a-InGaZnO (In:Ga:Zn = 3:1:1), O atom (bonded to 1 In and 2 Ga; 3.95 Å from the defect) at an O vacancy with one H 2.2 Å away (charge -1; as H on metal; the missing O was bonded to 4 In; the metals nearest to the vacant site are In at 1.8 Å, In at 2.0 Å, In at 2.4 Å, In at 2.6 Å and In at 3.7 Å)
functional: r2SCAN
remark: such values missed their lab check; a learned potential made the glass; it may ionize in a larger cell; metals trap two of the electrons, and in HSE06 such forms are almost never as stable as charge +1
quadrupole coupling C_Q of ¹⁷O: 5.01 MHz
field-gradient asymmetry η: 0.25

pristine ZrN(100) surface, etch step *Zr + *NH2 + HF(g) → *Zr-F + NH3(g) (HF turning NH2 into NH3; once the site has reacted with 2 HF), surface area of 1.36 nm² per cell
functional: RPBE//r²SCAN+rVV10
remark: not checked against measurements; other bonds change too
reaction energy (from the separated reactants to the separated products, at the best site found): -0.81 eV

elementary step CH3(ads) → CH2(ads) + H(ads) on RhAl(110) terminated by both Al and Rh, at CH3 precoverage of 7.9 nm⁻², in-plane cell area 1.01 nm²
functional: RPBE//rev-vdW-DF2
remark: not checked against measurements
reaction energy (each species adsorbed separately): 0.30 eV

low-density a-InGaZnO4 model with ρ = 5.24 g·cm⁻³, O vacancy with one H 3.9 Å away (charge 0; as H on metal; the missing O was bonded to 1 In, 2 Ga and 1 Zn; the metals nearest to the vacant site are In at 2.0 Å, Zn at 2.3 Å, Zn at 2.4 Å, In at 2.6 Å and Zn at 3.5 Å)
functional: LAK on r²SCAN geometries
remark: not checked against measurements; a learned potential made the glass; it may ionize in a larger cell; this form is never the stable one in HSE06
standard deviation of the whole ESR pattern from In, Ga and H hyperfine splittings: 350.4 mT
standard deviation of the whole ESR pattern from In, Ga and H hyperfine splittings (without the nucleus that adds most): 52.2 mT
participation ratio of the spin (as a share of a cell of about 170 atoms): 0.055

gas-phase dissociation CoCp(NH3) → Co(NH3) + Cp
functional: CCSD(T)//ωB97X-D3(BJ)
remark: not checked against measurements; some of this molecule's thresholds have a large triples correction; a ground state's spin is unsure
bond dissociation energy at 0 K: 3.95 eV

(101)-oriented α-cristobalite SiO2 with 4.9 single surface silanol groups per square nanometer, etch step (*NH)SiF2(CH3) + HF(g) + NH3(g) → *NH2 + NH3(g) + SiF3(CH3)(g) (HF breaking the last Si-N back bond, with NH3 as the proton's relay), simulation cell of 1.63 nm²
functional: RPBE//r²SCAN+rVV10
remark: r2SCAN+rVV10 missed its lab check on barriers; a lower path may exist
transition-state energy (relative to the separated reactants): -0.40 eV
reverse barrier (from the adsorbed products): 0.22 eV

amorphous Ga2O3, O atom (bonded to 3 Ga; 3.44 Å from the defect) (the higher in shift of 2 such) at an O vacancy (charge +2; the missing O was bonded to 3 Ga; nearest metals Ga at 2.1 Å, Ga at 2.2 Å, Ga at 3.0 Å, Ga at 3.1 Å and Ga at 3.3 Å)
functional: r2SCAN
remark: not checked against measurements; a learned potential made the glass; without the cell's charged background, about 0.2 eV higher per unit of positive charge; with the core hole its sign may differ
initial-state O 1s binding-energy shift (relative to its element's mean in the defect-free film): 0.84 eV
initial-state O 1s binding-energy shift (relative to the same atom without the defect): 0.18 eV

antipolar orthorhombic (Pbca) ZrO2 doped with 6.25 cat.% Ba, charge-compensated by oxygen vacancies on 3.12% of the O sites, Zr30Ba2O62 SQS supercell, one configuration, matched to the polar phase's (111) plane at +2% biaxial strain, own lowest-energy orientation
functional: r2SCAN
remark: not checked against measurements; the polar phase is strongly distorted
energy relative to the polar Pca21 film: -1.0 meV per formula unit

AlN(0001), with NH2 on three in four of the top Al atoms and NH3 on the rest, after adsorbing 2.0 HF per nm², 1.00 nm² cell
functional: r²SCAN+rVV10
remark: the polar slab has an unscreened field
mean Bader charge (added F bonded to 1 Al): -0.90 e
mean F-Al bond length (added F bonded to 1 Al): 1.711 Å

FE KNbO3 (tetragonal, P4mm, (001) orientation) between the Co-terminated faces of two CoAl(001) electrodes shorted together, 16 cation planes thick, ending in NbO2 below and KO above, CsCl-type CoAl strained to fit the film, abrupt single-domain model, polarized toward the top interface, reached by spontaneous reversal from the opposite polarity, planes counted from the interface that the polarization points away from
functional: r²SCAN+rVV10
remark: not checked against measurements
out-of-plane polar cation-anion offset in cation plane 1: 0.06 Å
out-of-plane polar cation-anion offset in cation plane 2: 0.10 Å
out-of-plane polar cation-anion offset in cation plane 3: 0.13 Å
out-of-plane polar cation-anion offset in cation plane 4: 0.08 Å
out-of-plane polar cation-anion offset in cation plane 5: 0.13 Å
out-of-plane polar cation-anion offset in cation plane 6: 0.08 Å

monoclinic ZrO2 (P21/c), Si on Zr's site next to a vacancy of O, charge -1, at a 3-fold site of O, C1 symmetry, atom: the defect's Si, with 2 O and 1 Zr as neighbours
functional: HSE06 at r²SCAN's lattice
single-atom (Einstein) wavenumber (stiffest axis, with all other atoms held): 492 cm-1

bare Ta(110), ordered monolayer of the carboxylic acid C12H22O2 (R-COOH → RCOO* + ½ H2, R = undec-10-enyl), 5.21 molecules per nm², 2 per cell
functional: optB88-vdW on rev-vdW-DF2 geometries
remark: not checked against measurements; noisy by about 0.05 eV
work function of the uncoated surface: 4.99 eV